Simulation summary

With DFT-PBEsol, we obtain for the band of the bend of SiH bonded to Ge and two Si (2 modes per cell) at the reacting site after the step H* + H* → H2(g) (at two bonded surface atoms (Si-H and Ge-H)) on H-covered Si(110) surface (in-plane cell area of 1.3 nm²) (remark: the product may have lower forms) a harmonic freq. (intensity-weighted avg.) of 583 cm^-1.
With RPBE at r2SCAN's lattice, we obtain for the Hᵢ–C_O center in alpha-aluminum(III) oxide (R-3c) (charge 0, C1 symmetry, local vibrational mode: the highest of 2, mainly a stretch of C-H) a wave number within the harmonic approximation of 3088 cm^-1.
Calculations on gaseous In(OH) (name: hydroxoindium) with ωB97X-D3(BJ) yield a harmonic wavenumber of normal mode 1 of 3 in order of increasing frequency of 428 cm^-1, a harmonic wavenumber of normal mode 2 of 3 in order of increasing frequency of 558 cm^-1 and a harmonic wavenumber of normal mode 3 of 3 in order of increasing frequency of 3920 cm^-1.
With PBEsol at r2SCAN's lattice, we obtain for N on O's site next to Si on Hf's site in monoclinic HfO2 (P21/c) (charge +3, at a 3-fold site of O, C1 symmetry, local vibrational mode: the only one) (remark: its lab check passed, but had no case like this) a wave number within the harmonic approximation of 999 cm^-1.
Calculations on the S_O–B_Si center in alpha-quartz silicon(IV) oxide (P3₂21) (charge 0, C1 symmetry, local vibrational mode: the highest of 4, mainly a stretch of O-B) with DFT-r2SCAN (remark: its lab check passed, but had no case like this) yield a wave number within the harmonic approximation of 1327 cm^-1, a harmonic local-mode frequency with boron-10 substituted for the defect's boron-11 atom of 1358 cm^-1 and a ¹⁸O-labelled mode wavenumber in the harmonic approximation (label replacing one ¹⁶O at 1.37 Å from the B of the defect) of 1305 cm^-1.
With PBEsol at r2SCAN's lattice, we obtain for the C_N–B_Si center in β-trisilicon tetranitride (charge +1, C1 symmetry, local vibrational mode: the 3rd highest of 3, in a phonon gap) (remark: its lab check passed, but had no case like this) a wave number within the harmonic approximation of 844 cm^-1.